Simulation summary

formula, space group, method, remark, result
Pb₃Sr₂BaSe₄S₂, No. 5, PET-MAD-S 1.6 (machine-learned potential), -, volume 30.2 Å³ per atom
KMg4As3, P4/mmm, PET-MAD-S 1.6+D3(BJ) (machine-learned potential), without LO-TO splitting, highest zone-center phonon 320 cm⁻¹
CdSiF₆, No. 148, SG4, -, theoretical band gap 5.03 eV
PbSiO₄, No. 20, LAK, doubtful: it relaxed to a cell whose proportions differ from the given one's by over 8%, formation energy -1.83 eV per atom
Ge₃C, No. 166, GGA-PBEsol, -, bulk modulus 81 GPa
TaBaP₂, No. 166, HSE, -, formation energy -0.87 eV per atom
MgGeS2, P63mc, DSH, -, theoretical band gap 2.27 eV
magnesium orthogermanate (Mg₂GeO₄), No. 164, GGA-PBEsol, -, birefringence (extraordinary less ordinary index) 0.068